DFT results

Ga5AlAs6 (P1, #1), neutral As on the Ga site (As_Ga) (site 2 of 5), 24-atom simulation cell, with respect to the elemental phases / PET-MAD-S 1.6 (machine-learned potential) / defect formation energy 2.18 eV
NbW2Si6(001) slab (C2/m, #12), film 18.1 angstroms in thickness / LDA / density of states within about 0.2 eV of the Fermi level 0.385 states/eV per atom